DFT results

LaPd4Au2 (I4/mmm)
functional: r²SCAN
lanthanum 5d occupation number per atom: 1.9
normalized first moment of the occupied La 5d projected density of states about EF: -3.10 eV
lanthanum 4f occupation number per atom: 0.2
normalized first moment of the occupied La 4f projected density of states about EF: -2.31 eV
palladium 4d occupation number per atom: 9.4
normalized first moment of the occupied Pd 4d projected density of states about EF: -2.50 eV

La2AgAu (Pmn21)
functional: r²SCAN
electronic density of states at the Fermi level N(EF): 0.62 per eV per atom

Zn3(AsO4)2·4H2O (P-1)
functional: r²SCAN
dE_g/dP: 20.9 meV/GPa
calculated hydrostatic deformation potential of the gap (dE_g/dlnV): -1.01 eV
calculated derivative of the smallest direct gap with respect to ln V: -0.67 eV
K: 48.5 GPa

La6SbAs3Se2 (C2/m)
functional: r2SCAN+rVV10
bandgap calculated with spin–orbit coupling (SOC): 0.00 eV

CaLa8Rh4 (C2/m)
functional: r²SCAN
formation energy per atom: -0.5 eV atom⁻¹

TaNbCAs (P-6m2)
functional: r²SCAN
atomic volume: 14 Å³/atom

LuCl3 (R-3)
functional: HSE06
calculated band gap: 6.3 eV

La4Mn6O19 (I23)
functional: r2SCAN+U
main component Vzz of the EFG tensor at La: 3.84 ×10²¹ V/m²
η of the EFG at La: 0.00
abs(CQ) for La: 19.1 MHz
maximum lanthanum nuclear quadrupole resonance (NQR) frequency: 4.10 MHz
main component Vzz of the EFG tensor at Mn: 1.62 ×10²¹ V/m²
η of the EFG at Mn: 0.51

CoFe(PO4)2 (P21/m)
functional: r2SCAN+U
bulk/shear modulus ratio: 1.13
speed of sound (longitudinal): 6.02 km/s
transverse acoustic velocity: 3.83 km/s
Debye sound velocity vD: 4.21 km/s
Debye temp.: 558 K
κL,min: 1.5 W/(m·K)

silver orthothiophosphate (Ag3PS4) (Pmn21)
functional: r²SCAN
valence-band separation Ev1 − Ev2: 0.22 eV

Ba2PtGa (R3m)
functional: r2SCAN+rVV10
Drude plasma frequency: 2.55 eV
root mean square (RMS) electron velocity on the Fermi surface: 3.41 ×10⁵ m/s
ρ·λ: 32.3 ×10⁻¹⁶ Ω m²
min. plasma freq.: 1.57 eV
largest intraband plasma frequency: 2.92 eV
figure of merit ρλ along the optimal transport axis: 25.5 ×10⁻¹⁶ Ω m²

GeF3 (Fm-3m)
functional: HSE06
calculated minimum direct band gap: 5.81 eV
bandgap calculated with spin–orbit coupling (SOC): 5.15 eV